First-principles data

Within WC, Sc5PtAg4 (space group P4/mmm) (remark: doubtful) is found to have an electronic DOS in a window of about ±0.2 eV centered on the Fermi energy of 0.863 states/eV per atom.
the Mn-Ni-Bi compound Mn$_6$NiBi$_2$ (space group P$\bar{6}$2m, No. 189) (-3% (10$\bar{1}$0) biaxial strain, out-of-plane dimension fixed) was studied in optB88-vdW, where its electronic DOS in a window of about ±0.2 eV centered on the Fermi energy equals 0.552 states/eV per atom and its maximum local spin moment equals 3.747 Bohr magnetons.
Within DFT-HSE06, the Mn-Al compound MnAl (space group Pm$\bar{3}$m, No. 221) ((001) plane strained biaxially by +1.6%) is found to have an electronic DOS in a window of about ±0.2 eV centered on the Fermi energy of 0.310 states/eV per atom, a spin polarisation in the vicinity of the Fermi level of -54.36 % and a maximum local spin moment of 3.918 Bohr magnetons. In the lab, unstrained MnAl (τ, P4/mmm) shows an ordered moment of 1.94 μB (for Mn).
Within DFT-PBEsol, LaCoO3 (space group Imma) is found to have an electronic DOS in a window of about ±0.2 eV centered on the Fermi energy of 0.749 states/eV per atom, a spin polarisation in the vicinity of the Fermi level of -63.54 % and a maximum local spin moment of 0.998 Bohr magnetons.
the Ir-Pd compound IrPd$_3$ (space group Pm$\bar{3}$m, No. 221) was studied in SOGGA (remark: doubtful), where its electronic DOS in a window of about ±0.2 eV centered on the Fermi energy equals 1.350 states/eV per atom and its mean Fermi velocity ⟨v$_F$⟩ equals 3.290 10⁵ m/s.
HfCo4Al5 (space group P4/mmm) was studied in DFT-HSE06, where its electronic DOS in a window of about ±0.2 eV centered on the Fermi energy equals 0.171 states/eV per atom.
Ta3Ir2PdGaAl2 (space group Amm2) was studied in DFT-r2SCAN, where its electronic DOS in a window of about ±0.2 eV centered on the Fermi energy equals 0.457 states/eV per atom.
Within DFT-HSE06, the Co-Ni-In compound CoNiIn$_6$ (space group P4/mmm, No. 123) is found to have an electronic DOS in a window of about ±0.2 eV centered on the Fermi energy of 0.344 states/eV per atom, a spin polarisation in the vicinity of the Fermi level of -3.11 % and a maximum local spin moment of 1.681 Bohr magnetons.